Simulation summary

When one N2 molecule in densified a-SiO2 (site of lowest insertion energy in one supercell, nearest atom of the unperturbed glass 2.56 Å from its center, tightest contact N–O 2.74 Å, thermal motion neglected) is calculated with r²SCAN+rVV10 (remark: the glass is a bond-switching model), the highest harmonic frequency from the guest-only partial Hessian is 2490 1/cm, the 2nd highest harmonic frequency from the guest-only partial Hessian is 200 1/cm, the rigid-host harmonic frequency ω of guest mode 3 (in descending order of frequency) is 190 1/cm, the 4th highest harmonic frequency of the guest (host atoms fixed) is 170 1/cm, the 5th highest harmonic frequency of the guest (host atoms fixed) is 150 1/cm and the 6th highest harmonic frequency of the guest (host atoms fixed) is 70 1/cm. We ran r²SCAN+rVV10 on one Ne atom in OSG (SiCOH) with two methyl groups per three Si atoms (modeled as Si27C18O45H54) (site of lowest insertion energy in one supercell, nearest atom of the unperturbed glass 2.35 Å from its center, tightest contact Ne–H 2.49 Å, thermal motion neglected) (remark: the glass is a bond-switching model) and found that its highest harmonic frequency from the guest-only partial Hessian is 100 1/cm, its 2nd highest harmonic frequency from the guest-only partial Hessian is 70 1/cm and its rigid-host harmonic frequency ω of guest mode 3 (in descending order of frequency) is 60 1/cm. We ran r²SCAN+rVV10 on one NH3 molecule in amorphous SiOCN (hydrogen content 11 at.%, cell composition Si40O40N18C10H14) (at one cell's bottleneck, in a ring of 8 Si, 2 C, 1 N and 5 O atoms, centred 2.22 Å from the nearest atom of the undisturbed glass, closest contact H to N 1.91 Å, at the transition state) (remark: the glass is a bond-switching model) and found that its highest harmonic frequency from the guest-only partial Hessian is 3570 1/cm, its 2nd highest harmonic frequency from the guest-only partial Hessian is 3520 1/cm, its rigid-host harmonic frequency ω of guest mode 3 (in descending order of frequency) is 3450 1/cm, its 4th highest harmonic frequency of the guest (host atoms fixed) is 1690 1/cm, its 5th highest harmonic frequency of the guest (host atoms fixed) is 1630 1/cm and its 6th highest harmonic frequency of the guest (host atoms fixed) is 1220 1/cm.